Computed values

compound & symmetry & functional & optical dielectric constant (real part, 633 nm) & dielectric loss factor ε″ at 633 nm wavelength \\
\hline
half-Heusler MgCuSn & - & r2SCAN & -1.9 & 1.7 \\
Y2Cu3Ga4Al & P-4m2 & r2SCAN & 1.1 & 17 \\
Ba3Pd4Bi4 & Pmmm & r²SCAN+rVV10 & 3.9 & 10 \\
Ca3Zn2In & Cmmm & r2SCAN & -4.1 & 11 \\
Rh3In3Sn & R-3m & r2SCAN & -3.4 & 13 \\
Cs3Ag2Br6 & I4/mmm & r²SCAN+rVV10 & 2.5 & 0.93 \\
SrLaGa & Pnma & r2SCAN & 0.78 & 22 \\
Y3RhAg & C2/m & r2SCAN & -3.4 & 14 \\
Ba2Pd3CuSn4 & P-4m2 & r2SCAN & -8.5 & 11 \\
La3PtZn3 & Imm2 & r2SCAN & -7.5 & 14 \\
Ba2NiOsO6 & P-3m1 & r²SCAN+U & 6.9 & 0.66 \\
Ti2VAl & Fm-3m & r2SCAN & 8.0 & 19 \\
Bi3O5 & C2/m & r2SCAN & 5.4 & 0.80 \\
Pd3Tl2S2 & R-3m & r2SCAN & -1.4 & 10 \\
Zr9Cu2P4 & P4/mbm & r2SCAN & 2.3 & 19 \\
Nb4Sn2CN & P-3m1 & r2SCAN & -5.3 & 17 \\
ZrPt9In2 & P4/mmm & r2SCAN & 6.9 & 43 \\
Gd3NiSi2 & Pnma & r2SCAN & 4.4 & 17 \\
Ti6GeSi2 & P-62m & r2SCAN & -5.8 & 17 \\
Zr4NiIr & I422 & r2SCAN & -4.0 & 24 \\
TmPt2B & P6222 & r2SCAN & 5.9 & 17 \\
HfZnAl4 & Cmmm & r2SCAN & -2.5 & 44 \\
V6SiC3 & P21/m & r2SCAN & -0.22 & 24 \\
vacancy-ordered double perovskite Cs2PdI6 & - & r²SCAN+rVV10 & 0.37 & 1.8 \\
LaRhSi & P213 & r2SCAN & -2.4 & 22 \\
Cu2Ga3Al & P-4m2 & r2SCAN & 0.52 & 14 \\
Sr3Al2Si3 & Cmcm & r2SCAN & 7.3 & 13 \\
Au6ZnBi & P4/mmm & r2SCAN & -17 & 17 \\
La5CuZn4 & P4/mmm & r2SCAN & -3.4 & 20 \\
Ta3NbMo8 & Immm & r2SCAN & -0.08 & 25 \\
YCo3 & R-3m & r2SCAN & -2.4 & 25 \\
Ta2Nb8Rh & C2/m & r2SCAN & -11 & 24 \\